- gaseous Ni(SiCl3)(tmeda)Cl, tmeda: tetramethylethylenediamine: r²SCAN-D4//ωB97X-D3(BJ) (remark: a ground state's spin is unsure) ΔE(triplet → singlet) -3.6 kJ mol⁻¹
- N* on Ge(100)-(2×1) (1 SH + 1 H per dimer, all SH on the same side of the row), surface concentration 0.78E14 cm-2: RPBE-D3//r²SCAN+rVV10 (remark: not checked against measurements; at best metastable, as a reacted form is lower in r2SCAN+rVV10; a bond of the surface opens) E$_{ads}$ (negative for stable adsorption) -3.46 eV, ΔE$_{ads}$ relative to ½ N$_2$(g) 1.60 eV
- monoclinic ZrO$_2$, Zr-site Sc complexed with a H interstitial, charge -1, spin 1/2, about C1 symmetry, nucleus: Zr with 7 O at 2.13 to 2.26 Å, with the most spin: HSE06 (remark: this charge is never the stable one) Voronoi atomic spin population ρ 0.357 electrons, s-orbital spin population in the atom's PAW sphere 0.029 electrons, p-orbital spin population in the atom's PAW sphere -0.001 electrons, integrated d spin density inside the atomic PAW sphere 0.274 electrons, f-projected spin magnetization within the atom's PAW sphere 0.001 electrons
- SiO$_2$(101) (α-cristobalite, 4.9 F/nm²), etch step (*O)SiF3 + HF(g) + NH3(g) → *OH + NH3(g) + SiF4(g) (HF breaking the last Si-O back bond, with NH3 as the proton's relay; once the site has reacted with 2 HF), 1.63 nm² surface cell: r²SCAN+rVV10 (remark: this method missed its lab check on barriers; a barrierless path may exist; a higher saddle may lie on the way; the saddle covers only a later part of the step; the saddle covers only part of the step) transition-state energy relative to the adsorbed products 0.05 eV
- amorphous Ga-Zn mixed oxide with a molar Ga-to-Zn ratio of 1:5, O atom (bonded to 2 Ga and 1 Zn; 2.86 Å from the defect) at interstitial H (charge -1; as H on metal; nearest metals Zn at 1.7 Å, Zn at 1.8 Å, Zn at 2.9 Å, Zn at 3.0 Å and Ga at 3.1 Å): r²SCAN (remark: not checked against measurements; a learned potential made the glass; usually not the lowest form at this charge; without the cell's charged background, about 0.2 eV higher per unit of positive charge; with the core hole its sign may differ) initial-state oxygen 1s core-electron binding energy minus its mean value in the film without defects 0.05 eV, initial-state O 1s core-level binding energy shift relative to the same atom in the defect-free structure -0.08 eV
- polar orthorhombic (Pca21) ZrO2 with N on 1.56% of the anion sites and Cl on 1.56% of the anion sites, stress-free, Zr32O62NCl cell, uniform polarization reversal through the tetragonal structure: r²SCAN+rVV10 (remark: this method missed its lab check; real films switch at far lower fields) forward intrinsic coercive field (maximum-slope estimate from the switching path) 11.0 MV/cm, E$_c$ (intrinsic, max. path slope, backward) 10.4 MV/cm
- zinc-blende GaSb in F-43m, W on Ga's site, charge +1, 2 unpaired electrons, no free-carrier scattering, 1e20 defects/cm³: PBEsol (partly with r²SCAN force constants) + T-matrix and Boltzmann transport (remark: the same calculation in r2SCAN missed its lab check on dopants that give free carriers; the defect's scattering is probably a little low; leaves out scattering by the defect's spin or reorientation; the host's gap nearly or wholly closes in this functional) average phonon-defect scattering rate at 0.5 THz due to force-constant changes only 0.14 ns⁻¹, average phonon-defect scattering rate at 1 THz due to force-constant changes only 4.8 ns⁻¹, average phonon-defect scattering rate at 1.5 THz due to force-constant changes only 39 ns⁻¹, average phonon-defect scattering rate at 2 THz due to force-constant changes only 44 ns⁻¹, average phonon-defect scattering rate at 3 THz due to force-constant changes only 7.4 ns⁻¹
- amorphous Ga-Zn oxide (Ga:Zn = 1:1), O atom (bonded to 1 Ga and 3 Zn; 3.43 Å from the defect) at an O vacancy (charge 0; the missing O was bonded to 1 Ga and 2 Zn; nearest metals Ga at 1.5 Å, Zn at 1.6 Å, Zn at 1.7 Å, Zn at 3.5 Å and Zn at 3.6 Å): r²SCAN (remark: not checked against measurements; a learned potential made the glass; with the core hole its sign may differ) initial-state oxygen 1s core-electron binding energy minus its mean value in the film without defects -0.24 eV, initial-state O 1s core-level binding energy shift relative to the same atom in the defect-free structure 0.04 eV
- V_O + 2 H near the a-HfO$_2$/a-InGa$_3$Zn$_2$O$_8$ interface, 1.4 Å into the a-InGa$_3$Zn$_2$O$_8$ from interface 1: HSE06 (remark: one site in one model; includes a wider rearrangement of the stack; a lower structure may be missing; the passivant doesn't stay bonded at the defect; not checked against measurements) defect passivation energy, H$_2$ molecule reference, mid-gap Fermi level of amorphous InGa$_3$Zn$_2$O$_8$ (negative = energy released) -3.66 eV
- A-La$_2$O$_3$, La-site Si complexed with an O self-interstitial, charge 0, spin 1/2, about C1 symmetry, nucleus: La with 7 O at 2.35 to 2.74 Å, 2.64 Å from the atom with the most spin, mean of 2 alike: HSE06 (remark: this charge is never the stable one; the isotropic part lacks core polarization) smallest-magnitude principal value of the ¹³⁹La hyperfine tensor -8.87 MHz, middle eigenvalue of the ¹³⁹La hyperfine interaction tensor (ordered by absolute value) -11.2 MHz, principal ¹³⁹La hyperfine coupling of largest magnitude -13.6 MHz
- Si(100)-(2×1), with one F on each dimer atom, one impact of a neutral 25 eV Kr atom, incident along the normal, on a line that passes 1.31 Å from Si 2.5 Å below the top and 0.63 Å from Si 3.9 Å below the top, slab at 0 K, depths below the host's highest atom, negative above it: r²SCAN molecular dynamics (remark: one trajectory, not a mean) depth z of the projectile 54.2 fs into the simulation -0.28 Å, depth z of the projectile 63.8 fs into the simulation 0.36 Å, depth z of the projectile 76.8 fs into the simulation 1.13 Å, depth z of the projectile 105.2 fs into the simulation 2.21 Å, depth z of the projectile 258.2 fs into the simulation 3.92 Å, depth z of the projectile 468.2 fs into the simulation 2.57 Å
- bare monoclinic-phase HfO$_2$($\bar{1}$11), reaction AlMe2Cl → AlMeCl* + Me* (dissociative adsorption), 1.31 nm² supercell: transition-state theory on r²SCAN+rVV10 (remark: this method missed its lab check on barriers; a higher saddle may lie on the way; other bonds change too) decadic logarithm of the unimolecular rate constant (s⁻¹) for reaction of the adsorbed complex at 100 °C 3.0, decadic logarithm of the unimolecular rate constant (s⁻¹) for reaction of the adsorbed complex at 200 °C 5.1, decadic logarithm of the unimolecular rate constant (s⁻¹) for reaction of the adsorbed complex at 300 °C 6.4, decadic logarithm of the unimolecular rate constant (s⁻¹) for reaction of the adsorbed complex at 400 °C 7.4
- thermal ALD of MoSi2 on Si-terminated hexagonal MoSi2(10-11) from MoOCl4, then SiH3N(CH3)2, doses: 10 Pa for 2 s then 100 Pa for 10 s, with 5 s purges: a mean-field microkinetic model on RPBE//rev-vdW-DF2 (worse than guessing on published processes) (remark: this model missed its lab check; some by-products' volatility is assumed; saturation is unsure, as dense layers rebuild the surface; etching; that may be false, as this functional puts deposition too far uphill; the amount may depend on the film's assumed reach) net GPC (Mo, 200 °C) -5.0 atoms/nm², net GPC (Si, 200 °C) -10 atoms/nm², net GPC (Mo, 300 °C) -5.0 atoms/nm², net GPC (Si, 300 °C) -10 atoms/nm², net GPC (Mo, 400 °C) -5.0 atoms/nm², net GPC (Si, 400 °C) -10 atoms/nm²
- Ta$_4$N$_3$ in I4/mmm, #139, H interstitial, lowest-energy site, H coordinated by 6 Ta, relative to gas-phase H$_2$: RPBE on rescaled r²SCAN geometries (remark: not checked against measurements) E$_{sol}$ (no ZPE) 0.06 eV, solution energy with zero-point vibrational energy (ZPVE) evaluated at the r2SCAN level 0.06 eV
- gas-phase abstraction Ru(butadiene)(ethylbenzene) + Br -> Ru(cyclo[C(CHCH$_3$)CHCHCHCHCH])(CH$_2$CHCHCH$_2$) + HBr, PhEt: ethylbenzene: PBE0-D3(BJ)//ωB97X-D3(BJ) (remark: the same calculation in ωB97M-V missed its lab check on transition metals' reaction enthalpies) Δ$_r$H(298 K) 0.3 kJ mol⁻¹
- O$_3$ on a c(2×2)-Cl/Cu(100) surface with half a monolayer of Cl in the fourfold hollows, molecularly adsorbed at 0.99 per nm²: rev-vdW-DF2 (remark: at best metastable, as a reacted form is lower in r2SCAN+rVV10; a bond of the surface opens) closest bonding distance of adsorbate O to surface Cu 1.97 Å
- 4H-SiC in P63mc, interstitial C next to interstitial F, in its lowest form at each charge: r²SCAN (remark: not checked against measurements) transition level ε(3−/2−) measured from the VBM 2.55 eV, pressure dependence of the (-2/-3) level above E$_V$, d(E$_T$ − E$_V$)/dP 15 meV/GPa, shift per unit pressure of the (-2/-3) trap depth measured from the conduction band edge, E$_C$ − E$_T$ -12 meV/GPa
- TiB$_2$ in P6/mmm, #191, Rh interstitial: optB86b-vdW on r²SCAN geometries (remark: not checked against measurements; may not be converged with the cell's size; it pushes an atom of B off its site) dissolution energy of Rh, referenced to bulk Rh 9.51 eV
- zinc blende ZnSe in F$\bar{4}$3m, #216, Se-site Cl complexed with Se-site N, charge 0, atom: N with 4 Zn at 1.92 to 1.99 Å, part of the defect: r²SCAN ΔSCF (remark: such values missed their lab check) N 1s binding energy minus that of nitrogen substituting for selenium in charge state -1 0.43 eV, initial-state N 1s binding-energy shift with respect to the N_Se defect with charge -1 0.41 eV, final-state relaxation contribution to the N 1s BE shift (reference: N on the Se sublattice at charge -1) 0.02 eV
- interstitial H near the interface of amorphous La2O3 on amorphous HfO2, 5.2 Å into the amorphous HfO2 from interface 1, bonded to 1 O at charge +1, bonded to 3 Hf at charge -1: HSE06 (remark: one site in one model; one charge is only metastable; the H stays a proton, with its electrons on the stack's own atoms; this method missed its lab check) E(+1/0) − E$_V$, with E$_V$ of amorphous La$_2$O$_3$ 4.77 eV, E$_c$ − E(+1/0), amorphous La$_2$O$_3$ -0.05 eV, E(+1/0) − E$_V$, with E$_V$ of amorphous HfO$_2$ 5.45 eV, E$_c$ − E(+1/0), amorphous HfO$_2$ 0.11 eV
- ordered Mg$_{0.25}$Zn$_{0.75}$Se in P$\bar{4}$3m, #215, Zn-site Ru, ordered phase of the alloy: HSE06 highest thermodynamically stable charge state 2 e, lower limit of the stable charge states -1 e
- GaF$_3$(01$\bar{1}$2) with one added GaF$_3$ unit, reaction Ga* + 3 F* + NH3(g) → GaF3(NH3)(g) at the added Ga atom (originally bonded to 6 F), 2.01 nm² surface cell: r²SCAN+rVV10 (remark: not checked against measurements) overall ΔE per removed atom 1.27 eV
- chlorine-doped 2H-MoS$_2$ (P63/mmc) at a doping level of 7.7×10²⁰ atoms/cm³ (2.08% S-site substitution), bulk layered host, neutral dopants in periodic supercell geometry, lattice held at undoped r2SCAN+rVV10 values, site sym. m, w/o SOC: TASK on r²SCAN+rVV10 geometries (remark: not checked against measurements; another form is close in energy, and other methods may prefer it) host-core-aligned shift of the valence band maximum (VBM) with doping -0.016 eV, spectral weight retained by the valence band edge 98 %, chlorine character of the valence band edge 0.2 %, minority-spin VBM minus majority-spin VBM 0.024 eV, doping-induced conduction band edge shift (aligned at the host cores) -0.014 eV, fraction of spectral weight preserved at the conduction band edge 78 %
- wurtzite ZnO with 16.7% Na and 16.7% Y on the cation sublattice, stress-free, Zn$_{32}$Na$_8$Y$_8$O$_{48}$ SQS supercell, one configuration, monodomain: LDA (remark: not checked against measurements; functionals disagree widely) e33 1.61 C m⁻²
- amorphous Ga-Zn mixed oxide with a molar Ga-to-Zn ratio of 5:1, O atom (bonded to 2 Ga and 2 Zn; to 2 Ga and 1 Zn without the defect; 2.56 Å from the defect) at an O vacancy holding one H (charge -1; as H on metal; the missing O was bonded to 2 Ga and 1 Zn; nearest metals Ga at 1.4 Å, Ga at 1.8 Å, Zn at 2.8 Å, Ga at 3.2 Å and Ga at 3.3 Å): HSE06 on r²SCAN geometries (remark: such values missed their lab check; a learned potential made the glass; metals trap two of the electrons) ¹⁷O quadrupolar coupling constant C_Q 2.85 MHz
- C-type Y$_2$O$_3$, Y-site Ge, Y site type: 6 × O at mean 2.28 Å, spin polarization 0 μB at q = -1 and 1 μB at q = -2, metastable minimum used for q = -1: r²SCAN (remark: this method missed its lab check) transition level ε(2−/−) measured from the VBM 4.16 eV, transition level ε(2−/−) measured down from the CBM 0.51 eV
- the aqueous cleavage of the Ge-Si bond of GeH2(OH)-SiH3 (a cluster model of SiGe) by water (helped by NH3), 3 further explicit waters, etchant at 1 mol/L, direct path with no adduct: LC-ωPBE-D3(BJ)/SMD//B3LYP-D4 (remark: this method missed its lab check; the change with temperature is unreliable; ωB97M-V's barriers for Ge and SiGe are far above those from measured etch rates) log10 of the pseudo-first-order Eyring rate constant per bond in s⁻¹ at 80 °C and 1 mol/L etchant -8.8
- LaAlO$_3$ with an amorphous structure, one H2 molecule, energetically preferred site in one glass model, centered 2.38 Å from the nearest atom of the unperturbed network, closest approach H–O at 2.18 Å: rev-vdW-DF2 on r²SCAN+rVV10 geometries (remark: not checked against measurements; a learned potential made the glass; a lower site may be missing) energy of solution from the gas phase (negative if energetically favourable) 0.13 eV
- reaction chd* → cyclo[CH2CHCHCHCHCH]* + H* on Ru(0001) precovered with 3.1 Me-amd per nm², 1.59 nm² cell, Me-amd: N,N'-dimethylacetamidinate, chd: 1,3-cyclohexadiene: rev-vdW-DF2 (remark: this method missed its lab check on clean surfaces' barriers; it binds differently on the clean surface; the clean surface's cell may differ in width) ΔE$_{TS}$ relative to the clean surface (gas-phase reference for both) 2.64 eV
- zincite (ZnO), Zn-site Ag complexed with O-site F, charge +1, spin 1/2, about Cs symmetry, nucleus: F with 3 Zn at 2.08 to 2.11 Å, part of the defect, 2.58 Å from the atom with the most spin: r²SCAN on HSE06 geometries Voronoi atomic spin population ρ -0.002 electrons
- reaction Ir(EtCp)(chd)* → Ir(cyclo[C(CHCH3)CHCHCHCH])(chd)* + H* on Ir(211) precovered with 7.7 O per nm², 1.82 nm² cell, chd: 1,3-cyclohexadiene: rev-vdW-DF2 (remark: this method missed its lab check on clean surfaces' barriers; an adsorbate's ring lies on the surface, and has nearly left its metal; DFT didn't follow the whole path) forward activation barrier from the adsorbed reactant 0.81 eV
- NiAl in Pm-3m, Os migration by the vacancy mechanism, on Ni's site, paired with a vacancy of Ni: optB86b-vdW on r²SCAN geometries (remark: not checked against measurements) solute–vacancy binding enthalpy at 0 K (positive when the pair is bound) 0.04 eV